Calculated properties

scission of chemisorbed SiI₂ into adsorbed SiI and adsorbed I on CsCl-type RuSi(110) with Ru/Si termination by r²SCAN+rVV10//rev-vdW-DF2 (remark: not checked against measurements) -> ΔrE for separately adsorbed species -0.58 eV
clean Mo(110), MoCl5 adsorbed on a full inhibitor layer of benzotriazole (bound by benzotriazole → C6H5N3*; 2.0 per nm²), supercell area 1.54 nm², p_gas = 10 Pa by transition-state theory on optB88-vdW//r²SCAN+rVV10 (remark: not checked against measurements; the inhibitors move aside, over an unknown barrier; with estimated vibrations) -> log10 of the fractional coverage of physisorbed or chemisorbed intact molecules in equilibrium with the gas at 400 °C, not counting reactions 0.0